formula, space group, case, functional, remark, result
OsSi, "Pm-3m, no. 221", native Os interstitial (Os_i), RPBE + transition-state theory with r2SCAN vibrations, the same calculation in r2SCAN missed its lab check on diffusion in compounds; a lower path may exist, log10 of the defect diffusion coefficient in cm²/s at 300 °C -8.4
tungsten vacancy on Si-terminated C11b WSi2(112), -, lowest-energy surface reconstruction found within the (1×1) cell, r2SCAN + transition-state theory with r2SCAN vibrations, "this method missed its lab check on pure metals' adatoms; its lowest form is Si vacancy plus W vacancy plus Si adatom; a lower path may exist; may depend on the cell's size; this form of the face wouldn't be stable in equilibrium; an unusually large prefactor, for which the harmonic approximation is untested", log10[Dd (cm²/s)] across [11-1] at T = 300 °C -38.8
Al vacancy defect on the Os2Al3-type Ru2Al3(110) surface terminated by both Al and Ru atoms, -, ideal truncation of the bulk crystal, PBEsol + transition-state theory with r2SCAN vibrations, the same calculation in r2SCAN missed its lab check on pure metals' adatoms; its lowest form is Ru vacancy plus Ru on Al's site; this ideal face wouldn't be stable in equilibrium; uses lower magnetic states in which it wasn't relaxed, "log10[Dd (cm²/s)] across [-110] at T = 300 °C -15.6; log10 surface mass diffusivity δD [cm³/s], stoichiometric crystal, across [-110], 100 °C -51.8; log10 surface mass diffusivity δD [cm³/s], stoichiometric crystal, across [-110], 300 °C -36.7; log10 surface mass diffusivity δD [cm³/s], stoichiometric crystal, across [-110], 400 °C -32.5"
the Ca vacancy on Ca-terminated C15 Al2Ca(100), -, "ideal cut, lowest-energy termination", PBEsol + transition-state theory with r2SCAN vibrations, the same calculation in r2SCAN missed its lab check on pure metals' adatoms; this ideal face wouldn't be stable in equilibrium, "log₁₀[D/(cm² s⁻¹)] of the defect itself at 300 °C in the faster of two perpendicular surface directions -13.9; decadic logarithm of δD in cm³ s⁻¹ for mass transport by surface diffusion at 100 °C along the faster of two mutually perpendicular surface axes, with the crystal at stoichiometry -34.1; decadic logarithm of δD in cm³ s⁻¹ for mass transport by surface diffusion at 300 °C along the faster of two mutually perpendicular surface axes, with the crystal at stoichiometry -25.8; decadic logarithm of δD in cm³ s⁻¹ for mass transport by surface diffusion at 400 °C along the faster of two mutually perpendicular surface axes, with the crystal at stoichiometry -23.5"